{"formula": "SnClBr", "sg": "Pnma", "case": "neutral Br vacancy, 24-atom cell", "xc": "LDA", "net magnetic moment of the simulation cell (spin only) [Bohr magnetons]": 1, "maximum local spin moment [Bohr magnetons]": 0.348}
{"formula": "Hf₃ZrS₅Se₃", "sg": "#156", "case": "substitutional vanadium on the Hf site (site 2 of 3), 1 in 9", "xc": "rVV10", "substitution energy E_sub [eV]": 2.85}
{"formula": "linzhiite (iron disilicide)", "case": "substitutional Ti on the Si site (Ti_Si), 1 in 16", "xc": "r2SCAN+SOC", "near-Fermi-level density of states (DOS, window half-width ≈ 0.4 eV) [states/eV per atom]": 0.398}
{"formula": "AsSCl", "sg": "#156", "xc": "r2SCAN+D3(BJ)", "bulk modulus B0 [GPa]": 32}
{"formula": "La₂Zn₂AsSbO₂", "sg": "#99", "case": "substitutional Cd on the Zn site (Cd_Zn), 1 in 8", "xc": "r2SCAN", "calculated largest energy gap near the Fermi level [eV]": 0.547, "calculated highest occupied to lowest unoccupied eigenvalue gap [eV]": 0.547}
{"formula": "HfZr₂V₂N₅", "sg": "#166", "case": "neutral N monovacancy (v_N) (next to 3 V and 3 Zr), 40-atom cell", "xc": "r2SCAN", "near-Fermi-level density of states (DOS, window half-width ≈ 0.4 eV) [states/eV per atom]": 0.496, "electron spin polarization in an energy window around EF [%]": 43.28, "net magnetic moment of the simulation cell (spin only) [Bohr magnetons]": 14.35, "maximum local spin moment [Bohr magnetons]": 1.718}
{"formula": "La₂Au₃AgAl₄", "sg": "#115", "case": "neutral La monovacancy (V_La), 30-atom cell", "xc": "r2SCAN", "near-Fermi-level density of states (DOS, window half-width ≈ 0.4 eV) [states/eV per atom]": 0.494}
{"formula": "Y₃Pd₂ (100)", "sg": "#127", "case": "3.8 Å film", "xc": "HISS", "calculated VBM–CBM gap [eV]": 0.00}